Calculated properties

## Mo2SSeTe2 (space group P3m1)
r2SCAN+rVV10 results
calculated density: 6.891 g/cm3
mean nearest-neighbour distance: 2.563 Å
lattice constant a: 3.390 Å
c lattice constant: 13.51 Å
Mo-site bond length averaged over the 6 nearest neighbours: 2.599 Å

## Fe2Co2Pt (space group I4mm)
DFT (LDA) results
calculated density: 12.34 g/cm3
mean nearest-neighbour distance: 2.419 Å
lattice constant a: 2.697 Å
Pt-site bond length averaged over the 12 nearest neighbours: 2.649 Å

## In2Mn2O7 (space group Fd-3m), antiferromagnetic order between adjacent (001) planes
DFT-PBEsol results
calculated density: 6.549 g/cm3
mean nearest-neighbour distance: 1.942 Å

## beta-NiZn (space group Pm-3m)
DFT-PBEsol results
calculated density: 9.005 g/cm3
mean nearest-neighbour distance: 2.459 Å
lattice constant a: 2.839 Å
Ni-site bond length averaged over the 8 nearest neighbours: 2.459 Å
observed: a = 2.92 Å (β, cP2)